First-principles data

## Zn2Pd3O8 (C2/m)
r²SCAN+U results
magnetic moment per atom: 0.00 μB/atom

## nickel orthotitanate (Ni$_{2}$TiO$_{4}$) (Fd$\bar{3}$m)
r²SCAN results
remark: the magnetic order is undecided
magnetic moment per atom: 0.57 μB/atom

## S12A7 (Sr$_{12}$Al$_{14}$O$_{33}$) (P1)
PBE0 results
magnetic moment per atom: 0.00 μB/atom

## S2 Se2 Y3 (C2/m)
r²SCAN results
magnetic moment per atom: 0.00 μB/atom

## Co1 Nd5 Te2 (I4/mcm)
r²SCAN results
remark: 4f moments left out
magnetic moment per atom: 0.37 μB/atom

## Co2 Pd1 (Pnma)
r²SCAN results
magnetic moment per atom: 1.39 μB/atom

## Ba8AuBi5 (I-4)
r²SCAN+rVV10 results
magnetic moment per atom: 0.00 μB/atom

## ZnV3O7 (Pnma)
r²SCAN+U results
magnetic moment per atom: 0.27 μB/atom

## Rh1 Sc4 (I4/m)
r²SCAN+rVV10 results
magnetic moment per atom: 0.00 μB/atom

## Li1 Ni6 Si4 (P$\bar{6}$m2)
r²SCAN results
magnetic moment per atom: 0.00 μB/atom

## S3 Sb1 Sc1 (P2$_{1}$/m)
HSE06 results
magnetic moment per atom: 0.00 μB/atom

## S1 Sc4 Se3 (Cmmm)
r²SCAN results
magnetic moment per atom: 0.00 μB/atom

## YMgNi4 (F-43m)
r²SCAN results
magnetic moment per atom: 0.10 μB/atom

## Cd2 Mg2 Se1 Te3 (P$\bar{4}$m2)
r²SCAN+rVV10 results
magnetic moment per atom: 0.00 μB/atom

## As3 Ca2 Pt7 Sc1 (I$\bar{4}$m2)
r²SCAN results
magnetic moment per atom: 0.00 μB/atom

## C2 O6 Rb1 Sm1 (C2/c)
r²SCAN+rVV10 results
remark: 4f moments left out
magnetic moment per atom: 0.00 μB/atom

## As1 Ba1 F1 (P2$_{1}$/m)
r²SCAN+rVV10 results
magnetic moment per atom: 0.00 μB/atom

## KMgAs (P4/nmm)
r²SCAN results
magnetic moment per atom: 0.00 μB/atom

## Cu3 H2 Sn3 Zr3 (P$\bar{6}$2m)
r²SCAN results
magnetic moment per atom: 0.00 μB/atom

## Cd11 Na3 (Immm)
r²SCAN+rVV10 results
magnetic moment per atom: 0.00 μB/atom

## Ba3 Li1 O21 Ta3 Ti5 (Cmc2$_{1}$)
r²SCAN results
magnetic moment per atom: 0.00 μB/atom

## Ag5B3 (I4/mcm)
r²SCAN results
magnetic moment per atom: 0.00 μB/atom

## In7Te10 (R32)
r²SCAN+rVV10 results
magnetic moment per atom: 0.00 μB/atom

## PbBiO2Cl (Cmcm)
r²SCAN+rVV10 results
magnetic moment per atom: 0.00 μB/atom